Computed values

When an O atom (bonded to 1 In and 2 Ga; to 1 In and 3 Ga without the defect; 2.04 Å from the defect) at interstitial H (charge -1; as a hydroxyl; nearest metals Ga at 2.4 Å, Ga at 2.6 Å, Ga at 2.7 Å, Ga at 2.7 Å and Ga at 2.8 Å) in amorphous In-Ga-O with In:Ga = 1:5 is calculated with LAK on r²SCAN geometries (remark: such values missed their lab check; a learned potential made the glass; metals trap two of the electrons, and in HSE06 such forms are almost never as stable as charge +1), the oxygen-17 quadrupolar coupling C_Q is 3.71 MHz.
When an O atom (bonded to 4 In at 2.07 to 2.25 Å) in amorphous In-Ga-O with In:Ga = 3:1 (defect-free quenched configuration #6) is calculated with r²SCAN with semicore states (remark: such values missed their lab check; a learned potential made the glass), the oxygen-17 quadrupolar coupling C_Q is 2.83 MHz.
We ran LAK on r²SCAN geometries on an O atom (bonded to 4 Zn; to 1 In and 3 Zn without the defect; 3.13 Å from the defect) at an O vacancy (charge +2; the missing O was bonded to 2 In and 2 Zn; nearest metals In at 2.4 Å, Zn at 2.5 Å, Zn at 2.7 Å, In at 2.8 Å and Zn at 2.9 Å) in amorphous In-Zn-O with In:Zn = 1:2 (remark: such values missed their lab check; a learned potential made the glass; includes a lasting rearrangement of the glass) and found that its oxygen-17 quadrupolar coupling C_Q is 4.97 MHz.
When an O atom (bonded to 4 Zn; 2.60 Å from the defect) at interstitial H (charge -1; as H on metal; nearest metals Zn at 1.7 Å, Zn at 1.7 Å, Zn at 1.7 Å, Zn at 3.3 Å and Zn at 3.4 Å) in amorphous In-Zn-O with In:Zn = 1:5 is calculated with HSE06 on r²SCAN geometries (remark: such values missed their lab check; a learned potential made the glass; usually not the lowest form at this charge), the oxygen-17 quadrupolar coupling C_Q is 2.73 MHz.
When an O atom (bonded to 2 Ga and 1 Zn; 2.46 Å from the defect) at interstitial H (charge +1; as a hydroxyl; nearest metals Ga at 2.3 Å, Zn at 2.4 Å, Ga at 2.5 Å, Ga at 2.5 Å and Zn at 2.6 Å) in amorphous Ga-Zn-O with Ga:Zn = 2:1 is calculated with HSE06 on r²SCAN geometries (remark: such values missed their lab check; a learned potential made the glass), the oxygen-17 quadrupolar coupling C_Q is 5.53 MHz.
When an O atom (bonded to 1 In and 3 Ga; 3.46 Å from the defect) at an O vacancy (charge +2; the missing O was bonded to 1 In and 2 Ga; nearest metals Ga at 2.6 Å, In at 2.6 Å, Ga at 2.8 Å, Ga at 3.0 Å and Ga at 3.2 Å) in a-In–Ga–Zn–O with cation ratio In:Ga:Zn = 1:4:1 is calculated with LAK on r²SCAN geometries (remark: such values missed their lab check; a learned potential made the glass; the sign means little, as η is near 1), the oxygen-17 quadrupolar coupling C_Q is -3.29 MHz.
We ran DFT (r2SCAN) on an O atom (bonded to 1 In, 1 Ga and 1 Zn; 3.28 Å from the defect) at an O vacancy with one H 3.9 Å away (charge -1; as H on metal; the missing O was bonded to 1 In, 2 Ga and 1 Zn; the metals nearest to the vacant site are Ga at 1.8 Å, In at 2.0 Å, In at 2.2 Å, Zn at 2.5 Å and In at 3.2 Å) in amorphous In-Ga-Zn oxide (In:Ga:Zn = 1:2:1) (remark: such values missed their lab check; a learned potential made the glass; the structure isn't a minimum in HSE06; metals trap two of the electrons, and in HSE06 such forms are almost never as stable as charge +1) and found that its oxygen-17 quadrupolar coupling C_Q is 4.95 MHz and its asymmetry parameter η of the electric field gradient tensor is 0.47.
When an O atom (neighbours Ga at 1.82 Å (which has 4 O), Zn at 1.91 Å (4 O), In at 2.17 Å (5 O); 2.77 Å from the defect) at interstitial H (charge -1; as H on metal; nearest metals In at 1.8 Å, Zn at 1.9 Å, Zn at 2.5 Å, Zn at 3.0 Å and Zn at 3.0 Å) in a-In–Ga–Zn–O with cation ratio In:Ga:Zn = 1:3:6 is calculated with DFT (r2SCAN) (remark: such values missed their lab check; a learned potential made the glass; usually not the lowest form at this charge), the oxygen-17 quadrupolar coupling C_Q is 4.52 MHz and the asymmetry parameter η of the electric field gradient tensor is 0.26.
We ran LAK on r²SCAN geometries on an O atom (bonded to 1 In, 1 Ga and 1 Zn; 2.66 Å from the defect) at an O vacancy with one H 4.3 Å away (charge -1; as H on metal; the missing O was bonded to 2 In and 2 Zn; the metals nearest to the vacant site are In at 1.7 Å, Zn at 1.9 Å, Zn at 2.0 Å, Zn at 2.6 Å and Zn at 3.3 Å) in a-In–Ga–Zn–O with cation ratio In:Ga:Zn = 1:1:2 (remark: such values missed their lab check; a learned potential made the glass; it may ionize in a larger cell; metals trap two of the electrons, and in HSE06 such forms are almost never as stable as charge +1; includes a lasting rearrangement of the glass) and found that its oxygen-17 quadrupolar coupling C_Q is 4.53 MHz.
When an O atom (bonded to 3 In and 1 Zn; 2.64 Å from the defect) at an O vacancy holding one H (charge +1; as H on metal; the missing O was bonded to 2 In and 2 Zn; nearest metals Zn at 1.7 Å, Zn at 1.8 Å, In at 2.5 Å, In at 2.7 Å and Zn at 3.6 Å) in amorphous In-Ga-Zn oxide (In:Ga:Zn = 3:1:1) is calculated with HSE06 on r²SCAN geometries (remark: such values missed their lab check; a learned potential made the glass), the oxygen-17 quadrupolar coupling C_Q is 1.77 MHz.
When an O atom (bonded to 3 Ga and 1 Zn; 3.48 Å from the defect) at interstitial H (charge +1; as a hydroxyl; nearest metals Zn at 2.3 Å, Zn at 2.4 Å, Ga at 2.5 Å, Zn at 2.8 Å and Zn at 3.0 Å) in amorphous Ga-Zn-O with Ga:Zn = 1:2 is calculated with DFT (r2SCAN) (remark: such values missed their lab check; a learned potential made the glass), the oxygen-17 quadrupolar coupling C_Q is 2.40 MHz and the asymmetry parameter η of the electric field gradient tensor is 0.12.
When an O atom (bonded to 3 In and 1 Zn; 3.86 Å from the defect) at an O vacancy with one H 3.8 Å away (charge -1; as H on metal; the missing O was bonded to 3 In and 1 Zn; the metals nearest to the vacant site are Zn at 1.8 Å, In at 1.8 Å, In at 2.2 Å, Zn at 2.9 Å and In at 3.2 Å) in amorphous In-Zn-O with In:Zn = 2:1 is calculated with LAK on r²SCAN geometries (remark: such values missed their lab check; a learned potential made the glass; it may ionize in a larger cell; metals trap two of the electrons, and in HSE06 such forms are almost never as stable as charge +1), the oxygen-17 quadrupolar coupling C_Q is -1.13 MHz.